DFT results

Task: estimate the r²SCAN result for Sn7Ru3 [Im-3m, No. 229].
Answer: Ru d-band mismatch vs. Pd (occupied states) 0.39 eV